Simulation summary

RPBE predicts that TaAl$_3$ in I4/mmm (D022 structure, in biaxial tension in (100), equal strains in the plane, free along its normal) (remark: not checked against measurements; in r2SCAN an instability sets in before the peak) has a theoretical biaxial strength at the first true-stress peak of 13.9 GPa and a nominal equibiaxial strain at the stress maximum of 10 %. HSE06 on r²SCAN geometries predicts that CdTe in F-43m (in biaxial tension in (100), equal strains in the plane, free along its normal) (remark: not checked against measurements; a rough estimate, from a coarse k-mesh; in r2SCAN an instability sets in before the peak) has an ideal biaxial tensile strength (estimated at the r2SCAN strain of maximum stress) of 9.25 GPa.